When AlSbSiS (P3m1) is calculated with TASK, the computed E_gap is 1.54 eV.